Calculated properties

Q: What does r²SCAN give for cubic scandium gallium carbide Sc3GaC (Pm-3m, no. 221)?
A: The magnetization M is 0.00 μB per atom.

Q: What does r²SCAN give for orthorhombic vanadium chromium germanide VCr2Ge2 (Pbcm, no. 57)?
A: The average volume per atom is 15.0 Å3/atom.